Mo3Si [Pm-3n], Cu diffusing by the vacancy mechanism, on Mo's site, paired with a vacancy of Mo, rich limits set by the pure elements or spontaneous vacancies, ignoring other compounds / PBEsol on r²SCAN geometries (remark: the same calculation in r2SCAN missed its lab check; an upper bound; diffusion in real samples may be far faster) / diffusion activation energy at the equilibrium vacancy concentration under Mo-rich conditions 4.03 eV / diffusion activation energy at the equilibrium vacancy concentration under Si-rich conditions 3.53 eV